Crystal; System; Method; Remark; Thermochemical threshold energy at 0 K [eV]
gas-phase dissociative ionization e⁻ + Zr(vinyl)Cl3 → ZrCl3⁺ + C2H3 + 2 e⁻; -; PBE0-D3(BJ)//ωB97X-D3(BJ); not checked against measurements; 11.12
the gas-phase ion-pair formation e⁻ + TiClBr3 → TiClBr2⁺ + Br⁻ + e⁻; -; B2GP-PLYP-D3(BJ)//ωB97X-D3(BJ); not checked against measurements; 8.71
gas-phase ion-pair formation e⁻ + GeMe3(O2CH) → GeMe2(O2CH)⁺ + CH3⁻ + e⁻; -; B2GP-PLYP-D3(BJ)//ωB97X-D3(BJ); not checked against measurements; 9.55
gas-phase ion-pair formation e⁻ + BH2(tBu) → BH2⁻ + tBu⁺ + e⁻; -; B2GP-PLYP-D3(BJ)//ωB97X-D3(BJ); "not checked against measurements; a ground state's spin is unsure"; 10.54
the gas-phase dissociative electron attachment e⁻ + NiI(NH2) → Ni(NH2) + I⁻; -; ωB97M-V//ωB97X-D3(BJ); not checked against measurements; -0.02
gas-phase ion-pair dissociation e⁻ + SiH2Cl → SiHCl⁺ + H⁻ + e⁻; -; ωB97M-V//ωB97X-D3(BJ); not checked against measurements; 10.74
the gas-phase dissociative electron attachment e⁻ + ZnMe(NiPr2) → ZnMe⁻ + NiPr2; -; B2GP-PLYP-D3(BJ)//ωB97X-D3(BJ); not checked against measurements; 2.38
H atom elimination from gaseous CF3CH=CHCF3 upon electron capture to leave the CF3CHCCF3⁻ anion; parent molecule: (E)-1,1,1,4,4,4-hexafluoro-2-butene; ωB97M-V//ωB97X-D3(BJ); not checked against measurements; 2.08
the gas-phase ion-pair formation e⁻ + OsMe → Os⁺ + CH3⁻ + e⁻; -; ωB97M-V//ωB97X-D3(BJ); not checked against measurements; 10.91
H⁻ + CoHCl⁺ (rearranged) ion-pair channel of gas-phase CoH2Cl under electron impact; -; r²SCAN-D4//ωB97X-D3(BJ); "not checked against measurements; a ground state's spin is unsure; a species has a lower, rearranged form"; 9.28
appearance of F⁺ from gaseous FeF2(CO)2 under electron impact (co-products: FeF(CO)2 + 2 e⁻); -; PBE0-D3(BJ)//ωB97X-D3(BJ); "not checked against measurements; a ground state's spin is unsure"; 21.77
gas-phase ion-pair formation e⁻ + HfBr(NMe2)3 → Hf(NMe2)3⁺ + Br⁻ + e⁻; -; PBE0-D3(BJ)//ωB97X-D3(BJ); not checked against measurements; 6.96